When TaF5 on the hydroxylated (-111) facet of monoclinic-phase HfO2 bearing both terminal (2.3 nm⁻²) and bridging (2.3 nm⁻²) OH (adsorbed as the whole molecule, 0.76 per square nanometre) is calculated with ωB97M-V//r2SCAN+rVV10 (remark: not checked against measurements; partly dissociated, with a bond stretched by over 18%; distant slab atoms move, so it may depend on the cell's size; counts from the monomer, though the vapour can be largely dimers; a bond of the surface opens), the adsorption energy (negative if bound) is -3.68 eV. We ran RPA+rSE@PBEsol//r2SCAN+rVV10 on HfCl4 on Si-CH3-terminated α-cristobalite SiO2(101) (4.9 Si-CH3 per nm²) (adsorbed as the whole molecule, 0.61 per square nanometre) (remark: not checked against measurements) and found that its adsorption energy (negative if bound) is -0.32 eV. When acetylacetone (enol) adsorbed on Si(111), with one CH3 on each top Si atom (adsorbed as the whole molecule, 0.87 per square nanometre) is calculated with r2SCAN+rVV10 (remark: not checked against measurements), the adsorption energy (negative if bound) is -0.42 eV. We ran r2SCAN+rVV10//rev-vdW-DF2 on C6H6 adsorbed on Mo(110) precovered with 8.0 O per nm² (1.12 nm² cell) (remark: the same calculation in rev-vdW-DF2 missed its lab check on clean surfaces; the layer rearranges into a higher form than its reference, and a lower one may exist) and found that its adsorption energy (negative if bound) is -1.97 eV and its change in adsorption energy from the clean surface (positive if weaker) is 0.83 eV. When CH3F adsorbed on hydroxylated α-Al2O3(0001) with 15.3 × 10¹⁴ bridging OH per cm² (adsorbed as the whole molecule, 0.73 per square nanometre) is calculated with rev-vdW-DF2//r2SCAN+rVV10 (remark: not checked against measurements), the adsorption energy (negative if bound) is -0.30 eV. When CH2 adsorbed on the hydrogen-terminated Si0.5Ge0.5(100) surface with a (2×1) dimer reconstruction and a single H on each dimer atom (adsorbed as the whole molecule, 0.82 per square nanometre) is calculated with ωB97M-V//r2SCAN+rVV10 (remark: not checked against measurements; one random arrangement of the alloy; at best metastable, as a reacted form is lower in r2SCAN+rVV10; a bond of the surface opens), the adsorption energy (negative if bound) is -3.72 eV. We ran ωB97M-V//r2SCAN+rVV10 on W(NtBu)2(NMe2)2 adsorbed on β-Si3N4(0001) with 6.0 OH and 6.0 NH per nm² (adsorbed as the whole molecule, 0.67 per square nanometre) (remark: not checked against measurements; the surface is metastable, as it has a lower form) and found that its adsorption energy (negative if bound) is -1.04 eV. When MoF6 adsorbed on Ru(0001)-(2×2)-O with 0.25 ML O in hcp hollows (adsorbed as the whole molecule, 0.99 per square nanometre) is calculated with r2SCAN+rVV10 (remark: not checked against measurements; partly dissociated, with a bond stretched by over 18%), the adsorption energy (negative if bound) is -1.28 eV.